{"compound": "amorphous SiO2 with 4.1 OH per nm²", "system": "trimethylaluminium adsorbed, 1.45 nm² cell", "method": "transition-state theory on r2SCAN+rVV10", "remark": "not checked against measurements; one patch of a glass that a learned potential made; the slab has a lower form", "Arrhenius activation energy for molecular desorption (250 °C) [eV]": 1.05, "log10 A (s⁻¹), molecular desorption, 250 °C": 18.2, "base-10 logarithm of the rate constant for desorption of the intact molecule in s⁻¹ at 150 °C": 5.7, "base-10 logarithm of the rate constant for desorption of the intact molecule in s⁻¹ at 250 °C": 8.1, "base-10 logarithm of the rate constant for desorption of the intact molecule in s⁻¹ at 350 °C": 9.7, "base-10 logarithm of the rate constant for desorption of the intact molecule in s⁻¹ at 450 °C": 10.8}
{"compound": "amorphous HfO2 with 6.7 OH per nm²", "system": "bis(ethylcyclopentadienyl)ruthenium adsorbed on a full inhibitor layer of butanethiol (bound by BuSH + OH* → C4H9S* + H2O; 3.3 per nm²), 1.19 nm² cell", "method": "transition-state theory on ωB97M-V//r2SCAN+rVV10", "remark": "not checked against measurements; one patch of a glass that a learned potential made; with estimated vibrations", "Arrhenius activation energy for molecular desorption (250 °C) [eV]": 0.85, "base-10 logarithm of the rate constant for desorption of the intact molecule in s⁻¹ at 150 °C": 8.1, "base-10 logarithm of the rate constant for desorption of the intact molecule in s⁻¹ at 250 °C": 10.1, "base-10 logarithm of the rate constant for desorption of the intact molecule in s⁻¹ at 350 °C": 11.4}
{"compound": "amorphous WO3 with 4.1 OH per nm² (a model of tungsten's native oxide)", "system": "bis(dimethylamino)dimethylsilane adsorbed, 1.46 nm² cell", "method": "transition-state theory on rev-vdW-DF2//r2SCAN+rVV10", "remark": "not checked against measurements; one patch of a glass that a learned potential made", "Arrhenius activation energy for molecular desorption (250 °C) [eV]": 0.91, "base-10 logarithm of the rate constant for desorption of the intact molecule in s⁻¹ at 150 °C": 10.4, "base-10 logarithm of the rate constant for desorption of the intact molecule in s⁻¹ at 250 °C": 12.5}
{"compound": "clean TiN(100)", "system": "H2O adsorbed on a full inhibitor layer of acetic acid (bound by AcOH → C2H3O2* + ½ H2; 5.6 per nm²), cell footprint 1.78 nm²", "method": "transition-state theory on optB88-vdW//r2SCAN+rVV10", "remark": "r2SCAN+rVV10 missed its lab check on layers' densities and losses", "Arrhenius activation energy for molecular desorption (250 °C) [eV]": 0.59, "base-10 logarithm of the rate constant for desorption of the intact molecule in s⁻¹ at 150 °C": 8.7, "base-10 logarithm of the rate constant for desorption of the intact molecule in s⁻¹ at 250 °C": 10.0, "base-10 logarithm of the rate constant for desorption of the intact molecule in s⁻¹ at 350 °C": 10.9, "base-10 logarithm of the rate constant for desorption of the intact molecule in s⁻¹ at 450 °C": 11.6}
{"compound": "clean (110) facet of W", "system": "MoOCl4 adsorbed on a full inhibitor layer of (dimethylamino)trimethylsilane (bound by SiMe3(NMe2) → SiC5H14N* + ½ H2; 2.0 per nm²), cell footprint 1.48 nm²", "method": "transition-state theory on rev-vdW-DF2//r2SCAN+rVV10", "remark": "not checked against measurements; the inhibitors move aside, over an unknown barrier; with estimated vibrations", "Arrhenius activation energy for molecular desorption (400 °C) [eV]": 3.91, "base-10 logarithm of the rate constant for desorption of the intact molecule in s⁻¹ at 250 °C": -19.8, "base-10 logarithm of the rate constant for desorption of the intact molecule in s⁻¹ at 400 °C": -11.3, "base-10 logarithm of the rate constant for desorption of the intact molecule in s⁻¹ at 550 °C": -6.0}
{"compound": "amorphous Al2O3 surface bearing 7.2 OH groups per nm²", "system": "bis(cyclopentadienyl)dihydridomolybdenum adsorbed on a full inhibitor layer of (dimethylamino)trimethylsilane (bound by SiMe3(NMe2) + H* → SiC3H9* + C2H7N; 2.7 per nm²), cell footprint 1.11 nm²", "method": "transition-state theory on r2SCAN+rVV10", "remark": "not checked against measurements; one patch of a glass that a learned potential made; the slab has a lower form; with estimated vibrations", "Arrhenius activation energy for molecular desorption (250 °C) [eV]": 0.53, "log10 A (s⁻¹), molecular desorption, 250 °C": 17.0, "base-10 logarithm of the rate constant for desorption of the intact molecule in s⁻¹ at 150 °C": 10.8, "base-10 logarithm of the rate constant for desorption of the intact molecule in s⁻¹ at 250 °C": 12.0, "base-10 logarithm of the rate constant for desorption of the intact molecule in s⁻¹ at 350 °C": 12.8}
{"compound": "clean (0001) facet of Ru", "system": "RuO4 adsorbed on a full inhibitor layer of trimethoxy(propyl)silane (bound by Si(nPr)(OMe)3 → SiC6H15O3* + ½ H2; 1.9 per nm²), less one molecule per cell,, cell footprint 1.57 nm²", "method": "transition-state theory on optB88-vdW//r2SCAN+rVV10", "remark": "not checked against measurements; its electronic state is in doubt; with estimated vibrations", "Arrhenius activation energy for molecular desorption (250 °C) [eV]": 4.33, "base-10 logarithm of the rate constant for desorption of the intact molecule in s⁻¹ at 150 °C": -33.9, "base-10 logarithm of the rate constant for desorption of the intact molecule in s⁻¹ at 250 °C": -24.0, "base-10 logarithm of the rate constant for desorption of the intact molecule in s⁻¹ at 350 °C": -17.3}
{"compound": "Si(100)-(2×1) with two H per dimer, one on each dimer atom", "system": "dimethylbis(methylcyclopentadienyl)hafnium adsorbed, cell footprint 1.18 nm²", "method": "transition-state theory on optB88-vdW//r2SCAN+rVV10", "remark": "not checked against measurements; crowded by its periodic images", "Arrhenius activation energy for molecular desorption (250 °C) [eV]": 0.71, "base-10 logarithm of the rate constant for desorption of the intact molecule in s⁻¹ at 150 °C": 9.1, "base-10 logarithm of the rate constant for desorption of the intact molecule in s⁻¹ at 250 °C": 10.7, "base-10 logarithm of the rate constant for desorption of the intact molecule in s⁻¹ at 350 °C": 11.8, "base-10 logarithm of the rate constant for desorption of the intact molecule in s⁻¹ at 450 °C": 12.5}
{"compound": "amorphous Si3N4 with 4.3 NH2 and 4.3 NH per nm²", "system": "bis(tert-butylimido)bis(dimethylamido)molybdenum adsorbed on a full inhibitor layer of acetylacetone (enol) (bound by Hacac + NH2* → C5H7O2* + NH3; 3.4 per nm²), 1.16 nm² cell", "method": "transition-state theory on r2SCAN+rVV10", "remark": "not checked against measurements; crowded by its periodic images; one patch of a glass that a learned potential made; the slab has a lower form; with estimated vibrations", "Arrhenius activation energy for molecular desorption (250 °C) [eV]": 0.75, "log10 A (s⁻¹), molecular desorption, 250 °C": 19.7, "base-10 logarithm of the rate constant for desorption of the intact molecule in s⁻¹ at 150 °C": 10.8, "base-10 logarithm of the rate constant for desorption of the intact molecule in s⁻¹ at 250 °C": 12.5}
{"compound": "clean (0001) facet of Co", "system": "ethanol adsorbed, cell footprint 0.84 nm²", "method": "transition-state theory on optB88-vdW//r2SCAN+rVV10", "remark": "not checked against measurements", "Arrhenius activation energy for molecular desorption (250 °C) [eV]": 0.59, "base-10 logarithm of the rate constant for desorption of the intact molecule in s⁻¹ at 150 °C": 9.0, "base-10 logarithm of the rate constant for desorption of the intact molecule in s⁻¹ at 250 °C": 10.4, "base-10 logarithm of the rate constant for desorption of the intact molecule in s⁻¹ at 350 °C": 11.3, "base-10 logarithm of the rate constant for desorption of the intact molecule in s⁻¹ at 450 °C": 11.9}
{"compound": "bare Mo(110)", "system": "bis(ethylbenzene)molybdenum adsorbed on a full inhibitor layer of 3-hexyne (bound by hexyne → C6H9* + ½ H2; 3.3 per nm²), less one molecule per cell,, 1.54 nm² cell", "method": "transition-state theory on rev-vdW-DF2//r2SCAN+rVV10", "remark": "not checked against measurements; a structure isn't fully relaxed; with estimated vibrations", "Arrhenius activation energy for molecular desorption (250 °C) [eV]": 0.64, "base-10 logarithm of the rate constant for desorption of the intact molecule in s⁻¹ at 150 °C": 10.8, "base-10 logarithm of the rate constant for desorption of the intact molecule in s⁻¹ at 250 °C": 12.3}
{"compound": "amorphous TiO2 surface bearing 4.1 OH groups per nm²", "system": "MoOF4 adsorbed, cell footprint 1.46 nm²", "method": "transition-state theory on r2SCAN+rVV10", "remark": "not checked against measurements; one patch of a glass that a learned potential made", "Arrhenius activation energy for molecular desorption (250 °C) [eV]": 1.37, "log10 A (s⁻¹), molecular desorption, 250 °C": 18.1, "base-10 logarithm of the rate constant for desorption of the intact molecule in s⁻¹ at 150 °C": 1.7, "base-10 logarithm of the rate constant for desorption of the intact molecule in s⁻¹ at 250 °C": 4.9, "base-10 logarithm of the rate constant for desorption of the intact molecule in s⁻¹ at 350 °C": 7.0, "base-10 logarithm of the rate constant for desorption of the intact molecule in s⁻¹ at 450 °C": 8.5}
{"compound": "bare Cu(111)", "system": "HfCl4 adsorbed on a full inhibitor layer of 2,2,6,6-tetramethyl-3,5-heptanedione (enol) (bound by Hthd → C11H19O2* + ½ H2; 1.3 per nm²), 1.48 nm² cell", "method": "transition-state theory on r2SCAN+rVV10", "remark": "not checked against measurements; the inhibitors move aside, over an unknown barrier; with estimated vibrations", "Arrhenius activation energy for molecular desorption (250 °C) [eV]": 0.43, "log10 A (s⁻¹), molecular desorption, 250 °C": 16.5, "base-10 logarithm of the rate constant for desorption of the intact molecule in s⁻¹ at 150 °C": 11.3, "base-10 logarithm of the rate constant for desorption of the intact molecule in s⁻¹ at 250 °C": 12.3, "base-10 logarithm of the rate constant for desorption of the intact molecule in s⁻¹ at 350 °C": 13.0}
{"compound": "hydroxylated monoclinic ZrO2(-111), with 4.5 bridging OH per nm²", "system": "acetic acid adsorbed, 1.33 nm² cell", "method": "transition-state theory on rev-vdW-DF2//r2SCAN+rVV10", "remark": "not checked against measurements; includes a rearrangement of the surface", "Arrhenius activation energy for molecular desorption (250 °C) [eV]": 1.33, "base-10 logarithm of the rate constant for desorption of the intact molecule in s⁻¹ at 150 °C": 1.2, "base-10 logarithm of the rate constant for desorption of the intact molecule in s⁻¹ at 250 °C": 4.2, "base-10 logarithm of the rate constant for desorption of the intact molecule in s⁻¹ at 350 °C": 6.3, "base-10 logarithm of the rate constant for desorption of the intact molecule in s⁻¹ at 450 °C": 7.7}
{"compound": "Cu2O(100) with bridging OH at an areal density of 5.6/nm², standing in for copper's native oxide", "system": "H2O adsorbed on a full inhibitor layer of butanethiol (bound by BuSH + OH* → C4H9S* + H2O; 5.6 per nm²), cell footprint 1.43 nm²", "method": "transition-state theory on r2SCAN+rVV10", "remark": "this method missed its lab check on layers' densities and losses", "Arrhenius activation energy for molecular desorption (250 °C) [eV]": 0.04, "log10 A (s⁻¹), molecular desorption, 250 °C": 13.1, "base-10 logarithm of the rate constant for desorption of the intact molecule in s⁻¹ at 150 °C": 12.6, "base-10 logarithm of the rate constant for desorption of the intact molecule in s⁻¹ at 250 °C": 12.7, "base-10 logarithm of the rate constant for desorption of the intact molecule in s⁻¹ at 350 °C": 12.8, "base-10 logarithm of the rate constant for desorption of the intact molecule in s⁻¹ at 450 °C": 12.8}
{"compound": "clean (111) facet of Pt", "system": "MoO2Cl2 adsorbed on a full inhibitor layer of trimethoxy(propyl)silane (bound by Si(nPr)(OMe)3 → SiC6H15O3* + ½ H2; 1.8 per nm²), less one molecule per cell,, cell footprint 1.67 nm²", "method": "transition-state theory on optB88-vdW//r2SCAN+rVV10", "remark": "not checked against measurements; with estimated vibrations", "Arrhenius activation energy for molecular desorption (400 °C) [eV]": 1.49, "base-10 logarithm of the rate constant for desorption of the intact molecule in s⁻¹ at 250 °C": 3.0, "base-10 logarithm of the rate constant for desorption of the intact molecule in s⁻¹ at 400 °C": 6.3, "base-10 logarithm of the rate constant for desorption of the intact molecule in s⁻¹ at 550 °C": 8.3}